Computed values

## Zn2SiO4-III (space group Pnma), Eu on Zn's site, in the growth that favours it most
r2SCAN with HSE06 band edges results
formation energy with the Fermi level at midgap: 0.71 eV

## NH4CsF2 (space group Pnma), S on the F site, site 4c at 0.26 0.25 0.5
r2SCAN with HSE06 band edges results
remark: further charges may be stable
(3+/1+) level relative to the valence band maximum: 2.37 eV
(3+/1+) level's depth below the conduction band minimum: 5.35 eV
(1+/0) level relative to the valence band maximum: 3.14 eV
(1+/0) level's depth below the conduction band minimum: 4.58 eV
(0/1-) level relative to the valence band maximum: 4.33 eV
(0/1-) level's depth below the conduction band minimum: 3.39 eV

## BiSrO2Br (space group Cmcm), antisite Br on the O sublattice, in the growth that favours it most
r2SCAN with HSE06 band edges results
remark: further charges may be stable
formation energy with the Fermi level at midgap: 2.54 eV

## Ga4BaO7 (space group P6_3/m), neutral vacant Ga site, site 4e at 0 0 0.12, Ga-rich
DFT (r2SCAN) results
formation enthalpy: 8.90 eV